Calculated properties

formula & space group & system & functional & displacement of Te from the lattice site [Å] \\
\hline
zinc-blende GaSb & F-43m & Te on Sb's site, charge +1 & r2SCAN meta-GGA & 0.00 \\